Formula; Space group; Case; Theory; Remark; Result
3C-gallium phosphide; -; Cd_{Ga}-S_{P} pair, charge 0, atom: P with 3 Ga at 2.32 to 2.33 Å and 1 Cd at 2.48 Å, 2.5 Å from the defect; PBEsol ΔSCF on r²SCAN geometries; "such values missed their lab check, which had only other elements; one k-point can split like atoms by about 0.3 eV"; core-level P 2p binding-energy shift (relative to the perfect crystal) -0.35 eV
4H-silicon carbide; -; P_{Si}-Sc_{Si} pair, 4H polytype, charge 0, on the Si site with 4 C at 1.88 to 1.89 Å, atom: P with 4 C at 1.75 to 1.83 Å, part of the defect; HSE06 ΔSCF on r²SCAN geometries; such values missed their lab check, which had only other elements; core-level P 2p binding-energy shift (relative to P on Si's site at charge +1) -0.52 eV
zinc-blende indium phosphide; F-43m, No. 216; Cd_{In}-H_{i} pair, charge 0, atom: P with 1 Cd at 2.48 Å and 3 In at 2.54 to 2.55 Å, 2.5 Å from the defect; HSE06 ΔSCF on r²SCAN geometries; "such values missed their lab check, which had only other elements; one k-point can split like atoms by about 0.3 eV"; core-level P 2p binding-energy shift (relative to the perfect crystal) -0.17 eV